formula; symmetry; case; functional; remark; result
the reaction SiH* → H* + Si* on Si-terminated MnP-type RhSi(011) (axes b < a < c); -; -; RPBE//rev-vdW-DF2; not checked against measurements; reaction energy (each species adsorbed separately) -0.21 eV
gas-phase ion-pair formation e⁻ + SiH(OMe) → SiH⁻ + OCH3⁺ (rearranged) + e⁻; -; -; B2GP-PLYP-D3(BJ)//ωB97X-D3(BJ); not checked against measurements; thermochemical threshold energy at 0 K 10.66 eV
o-hafnia; Pca21; O interstitial (O_i), charge -1, spin 1/2, about C1 symmetry, nucleus: O with 1 O at 2.00 Å and 3 Hf at 2.06 to 2.32 Å, part of the defect, 2.0 Å from the atom with the most spin; HSE06 hybrid DFT; "this charge is never the stable one; the electron may be partly the host's own"; "isotropic ¹⁷O hyperfine coupling a -86.5 MHz; axial ¹⁷O hyperfine coupling b (A∥ = a + 2b) -61.0 MHz; quadrupole coupling eQVzz/h of ¹⁷O -6.32 MHz; field-gradient asymmetry η 0.48; net spin on the atom (in its Voronoi cell) 0.370 electrons; net s spin on the atom (in its PAW sphere) 0.013 electrons"
hydroxylated hexagonal La2O3(0001), with 10.0 OH per nm²; -; "reaction BuSH → SBu* + H* (by S-H scission; BuSH = butanethiol), 1.20 nm² cell, gas at 10 Pa"; transition-state theory on rev-vdW-DF2//r2SCAN+rVV10; "this method missed its lab check on sticking probabilities; includes a rearrangement of the surface; no saddle was found; the product can fall back, so it assumes a further step that takes 1 s; the slab has a lower form; the surface has many forms, and lower ones may exist; with estimated vibrations"; "log10 of the net rate per site in s⁻¹, ignoring competing reactions (150 °C) -1.2; log10 of the net rate per site in s⁻¹, ignoring competing reactions (250 °C) -3.5; log10 of the net rate per site in s⁻¹, ignoring competing reactions (350 °C) -5.1; log10 of the net rate per site in s⁻¹, ignoring competing reactions (450 °C) -6.2"
a parallel bilayer of PtSe2 on HfS2 sliding from AbC AbC to AbC BcA stacking; -; sites lettered from the bottom, anions in capitals, strained to a common lattice; rev-vdW-DF2; "not checked against measurements; sensitive to the choice of valence shells"; "interlayer binding energy (in AbC AbC stacking) 19.14 meV/Å²; sliding barrier (out of AbC AbC stacking) 25.73 meV per unit cell; sliding barrier per area (out of AbC AbC stacking) 2.214 meV/Å²; sliding barrier (out of AbC BcA stacking) 8.04 meV per unit cell; peak interlayer shear stress (out of AbC AbC stacking) 473 MPa"
non-crystalline SiO2 with 4.1 surface OH groups per square nanometer; -; "reaction Hhfac → hfac* + H* (by O-H scission, opening one of the surface's Si-O bonds; Hhfac = hexafluoroacetylacetone (enol)), in-plane cell area 1.45 nm², pressure of the gas 10 Pa"; transition-state theory on HSE06-D3(BJ)//r2SCAN+rVV10; "r2SCAN+rVV10 missed its lab check on sticking probabilities; one patch of a glass that a learned potential made; the product can fall back, so it assumes a further step that takes 1 s; the slab has a lower form; with estimated vibrations"; "log10 of the net rate per site in s⁻¹, ignoring competing reactions (150 °C) -13.9; log10 of the net rate per site in s⁻¹, ignoring competing reactions (250 °C) -14.4; log10 of the net rate per site in s⁻¹, ignoring competing reactions (350 °C) -14.8; log10 of the net rate per site in s⁻¹, ignoring competing reactions (450 °C) -15.0"
orthorhombic (Pca2_1) Hf0.5Zr0.5O2(001) ferroelectric capacitor with Mo(110) electrodes at zero bias; -; 8 cation planes thick, ordered alloy, bcc Mo strained to fit the film, abrupt single-domain model, polarization counted from cubic fluorite, polarized from bottom to top, with one O vacancy between cation planes 4 and 5 from the bottom, on a site that is threefold in the bulk, one per 79 Å², neutral cell, planes counted from the interface that the polarization points away from; r2SCAN+rVV10; not checked against measurements; "mean cation Bader charge in cation plane 7 2.66 e; mean cation Bader charge in cation plane 8 2.26 e"
hydrogen-terminated Ge(111) surface; -; reaction SiH2(g) + H* → SiH3* (insertion in a surface bond) at a surface Ge atom, surface cell area 1.25 nm²; ωB97M-V//r2SCAN+rVV10; "not checked against measurements; a structure isn't fully relaxed"; reaction energy (from the separated reactants to the product) -2.83 eV
gas-phase dissociation OEt → C2H5 + O; -; parent molecule: ethoxyl radical; B2GP-PLYP-D3(BJ)//ωB97X-D3(BJ); "not checked against measurements; a structure keeps a stray imaginary mode"; bond dissociation energy at 0 K 3.83 eV
the gas-phase reaction Cd(OEt)2 → CdH(OEt) + MeCHO; -; -; ωB97M-V//PBE0-D3(BJ); not checked against measurements; "reaction enthalpy at 298 K 44.7 kJ/mol; Gibbs energy of reaction at 298 K and 1 bar -8 kJ/mol; Gibbs energy of reaction at 500 K and 1 bar -47 kJ/mol; Gibbs energy of reaction at 700 K and 1 bar -85 kJ/mol"
pristine (100)-oriented Si0.5Ge0.5 surface with p(2×2)-ordered asymmetric dimers; -; recoil ejection of Ge from the surface, kick 25° from the outward normal at a random open azimuth to the Ge atom, which has 2 Ge-Ge and 1 Ge-Si bonds to the surface and is outermost, 1.22 nm² cell at 0 K, one trajectory after a recoil of 6.7 eV; r2SCAN molecular dynamics; -; "gain in potential energy (at 13.9 fs) 0.83 eV; gain in potential energy (at 28.49 fs) 2.31 eV; gain in potential energy (at 49.69 fs) 3.86 eV; gain in potential energy (at 76.74 fs) 4.83 eV; gain in potential energy (at 108.53 fs) 5.44 eV; gain in potential energy (at 160.21 fs) 5.85 eV"
aqueous conversion of [Cu(NH2OH)(H2O)3]⁺ (roughly seesaw, singlet, ligand bound by 1 amine N, protonated at O on N) to [Cu(NH2OH)(H2O)]⁺ (linear, singlet, ligand bound by 1 amine N, protonated at O on N); -; "balanced by liquid water; ligand, in any protonation state: hydroxylamine"; r2SCAN-D4/SMD//B3LYP-D4 with no outer waters; not checked against measurements; standard Gibbs energy change at 25 °C 3.8 kJ/mol
pyridine adsorbed on a free monolayer of MoS2, with one top S in 16 missing; -; non-dissociative adsorption, θ = 0.72 nm⁻²; r2SCAN+rVV10; -; "net Bader charge on the adsorbate 0.02 e; vacuum level shift on adsorption -0.15 eV"
NH2/NH-terminated amorphous Si3N4 (4.3 NH2/nm², 4.3 NH/nm²); -; "reaction N-H* + HfCp(NMe2)3 → N-Hf(C5H5)(NMe2)2* + HNMe2 (HfCp(NMe2)3 = (cyclopentadienyl)tris(dimethylamido)hafnium) at a full inhibitor layer of acetic acid (bound by AcOH + NH2* → C2H3O2* + NH3; 4.3 per nm²), less one molecule per cell,, 1.16 nm² surface unit cell"; r2SCAN+rVV10; "not checked against measurements; its edge-sharing tetrahedra may be unusually reactive; one patch of a glass that a learned potential made; the slab has a lower form"; "transition-state energy (relative to the separated reactants) 0.46 eV; activation barrier (from the adsorbed state) 1.40 eV; shift of the transition-state energy by the inhibitor (inhibited less uninhibited surface, each at its best site) 0.94 eV; reaction energy (from the separated reactants to the adsorbed products) -0.19 eV; reaction energy (from the separated reactants to the separated products) -0.93 eV"
N dangling bond (backed by three Ga) with added H near the interface of SiO2 on GaN(1-100); -; distance from interface 1 into the GaN: 1.0 Å; r2SCAN meta-GGA; "one site in one model; shallow levels aren't counted; a lower structure may be missing"; stable charge across the gap of GaN 0.00 e
gas-phase dissociative ionization e⁻ + PMe2(SMe) → PMe2⁺ + SMe + 2 e⁻; -; -; PBE0-D3(BJ)//ωB97X-D3(BJ); not checked against measurements; thermochemical threshold energy at 0 K 10.78 eV
VSi2; P6222; (10-13) surface, outer planes as cut: Si2/Si/V2/Si at depths of 0.0/0.3/0.6/1.0 Å; r2SCAN+rVV10//rev-vdW-DF2; not checked against measurements; surface energy (at mid-range chemical potentials) 2.6 J/m2
adlayer of chd on Ru/Si-terminated CsCl-type RuSi(110); -; 0.97 nm² cell, chd: 1,3-cyclohexadiene; rev-vdW-DF2; a forced packing, past saturation; "work function (4.1 per nm²) 3.73 eV; mean Bader charge per adsorbate (4.1 per nm²) -0.48 e"
Si(100)-(2×1), with one H on each dimer atom; -; "etch step (*Si)Si(OH)3 + HF(g) → *SiH + SiF(OH)3(g) (HF breaking the last Si-Si back bond; once the site has reacted with 2 H2O), 1.18 nm² cell"; r2SCAN+rVV10; not checked against measurements; "adsorption energy before reaction (negative if bound) -0.50 eV; reaction energy (from the separated reactants to the separated products) -1.55 eV; reaction energy (from the separated reactants to the adsorbed products, before desorption) -1.98 eV; desorption energy of the gaseous product 0.43 eV"
gaseous MoCl2(PMe3); -; name: dichloro(trimethylphosphine)molybdenum; ωB97M-V//ωB97X-D3(BJ); "not checked against measurements; a ground state's spin is unsure"; "adiabatic electron affinity 0.87 eV; anion vertical detachment energy 1.54 eV"
gas-phase ion-pair formation e⁻ + TeMe → Te⁻ + CH3⁺ + e⁻; -; -; B2GP-PLYP-D3(BJ)//ωB97X-D3(BJ); not checked against measurements; thermochemical threshold energy at 0 K 10.13 eV
wurtzite AlN(0001) slab between two MoSi2(110) contacts held at equal potential; -; 8 cation planes thick, tetragonal MoSi2 strained to fit the film, abrupt single-domain model, polarized from bottom to top, with one N moved from the film's outermost layer into the electrode at the top interface, one per 75 Å², neutral cell, planes counted from the interface that the polarization points away from; r2SCAN+rVV10; "not checked against measurements; an electrode reconstructed"; "out-of-plane polar cation-anion offset in cation plane 1 0.56 Å; out-of-plane polar cation-anion offset in cation plane 2 0.58 Å; out-of-plane polar cation-anion offset in cation plane 3 0.58 Å; out-of-plane polar cation-anion offset in cation plane 4 0.58 Å; out-of-plane polar cation-anion offset in cation plane 5 0.58 Å; out-of-plane polar cation-anion offset in cation plane 6 0.58 Å"
half-Heusler MgPdSb; F-43m; r2SCAN structure; HSE06 + Boltzmann transport with a constant mean free path; the same calculation in r2SCAN missed its lab check; "apparent carrier density from the size of the mean Hall coefficient at 295 K 2.66 ×10²² cm⁻³; Hall mobility at 295 K per nm of mean free path 2.06 cm²/(V s)"
transfer of one iodine atom from AlI3* to the surface, leaving AlI2*, on Al/Ni-terminated NiAl(110) at an initial coverage of 12.8 Al* per nm²; -; 0.94 nm² surface supercell; RPBE//rev-vdW-DF2; the clean surface's value is doubtful; energy of the transition state less that on the clean surface, both relative to the gas 0.21 eV